Compound & Symmetry & System & Method & Remark & Result \\
\hline
Zr5FeZn4 & P4/mmm & - & hybrid DFT (HSE06) & - & near-Fermi-level density of states (DOS, window half-width ≈ 0.2 eV) 0.308 states/eV per atom; spin polarisation of the electronic states near the Fermi level 5.13 %; maximum site-projected spin moment 2.097 μB \\
Y5NiSe4 & I4/m & - & PBEsol+DMFT & - & long-time d-shell moment in the paramagnet (maximum over sites) 0.033 μB; max. d-shell μ$_{inst}$ 1.026 μB; quasiparticle mass enhancement 1.020 \\
Fe$_{2}$PtNi$_{5}$ & Cmmm & (001) in-plane biaxial strain of +1.5% & DFT (PBEsol) & - & unit cell dimension a 7.247 angstrom; cell parameter along the b axis 7.249 angstrom; lattice parameter c 3.480 angstrom; ρ 10.90 g/cm³; avg. NN distance r$_{NN}$ 2.481 angstrom; min. Ni–1NN distance 2.451 angstrom \\
coesite (SiO$_{2}$) & - & (100) in-plane biaxial strain of +1% & DFT (PBEsol) & - & directional harmonic mean hole mass ⟨1/m$_{h}$*⟩⁻¹ 4.639 m_e; median of the optical transition energies 12.79 eV; E$_{strain}$ 1.116 meV per atom; mean in-plane stress (negative in compression) 1.908 GPa \\
MoMnAs & P$\bar{4}$3m & +1.5% axial strain along [110] at fixed cross-section & DFT (PBEsol) & - & near-Fermi-level density of states (DOS, window half-width ≈ 0.4 eV) 0.480 states/eV per atom; E$_{strain}$ 3.029 meV per atom; uniaxial stress (tension positive) 4.200 GPa \\
Co$_{2}$Ag$_{2}$Cu$_{3}$ & Cm & - & DFT (LDA) & doubtful: it includes the strain energy of another functional's geometry & E$_{f}$ 0.25 eV atom⁻¹ \\
Ti$_{5}$Ag$_{3}$Ga$_{2}$ & P3m1 & - & rev-vdW-DF2 & - & near-Fermi-level density of states (DOS, window half-width ≈ 0.2 eV) 0.840 states/eV per atom; spin polarisation of the electronic states near the Fermi level -10.17 %; maximum site-projected spin moment 0.307 μB \\
ScAuLiAl & F$\bar{4}$3m & - & BLYP & - & electron effective mass 0.77 m_e \\